First-principles data

hybrid DFT (HSE06) predicts that tetragonal ordered Cu₂Si₀.₇₅Ge₀.₂₅ (I4mm) has a theoretical energy gap of 0.0 eV.
hybrid DFT (HSE06) predicts that Sb replacing Se (SbSe) in trigonal HfPtS₂Se₂ (P3̄m1) (1 out of 8) (remark: doubtful: a hybrid seldom loses a moment, so this one has probably kept a false state from its start) has a theoretical largest energy gap near the Fermi level of 0.366 eV, a theoretical HOMO-LUMO gap of 0.000 eV, a net μ_spin per cell of 0.000 Bohr magnetons and a largest local magnetic moment (spin contribution) of 0.000 Bohr magnetons.